DFT results

Within GGA-PBEsol, FeGa3Mg2 in Cmcm is found to have a volume per atom of 16 Å^3/atom.
Within HSEsol, S3SeSnZn2 in Cm (remark: doubtful: it includes the strain energy of another functional's geometry) is found to have a mixing energy relative to Zn2SnSe4 and Zn2SnS4 in the P-42m structure of 2.677 meV/atom.
Within r²SCAN+rVV10, a neutral C vacancy in Co2HfCSi in Cmcm (30-atom cell, from the pure elements) is found to have a defect formation energy of 0.7 eV.
In_Ga in Ga2La5 in C2/c (1 out of 8) was studied in vdW-DF-C09 (remark: doubtful: the cells may differ in a second way, such as a distortion that only some of them made, so their differences needn't come from the stated change), where its N(E) within ~0.4 eV of EF equals 1.194 states/eV per atom.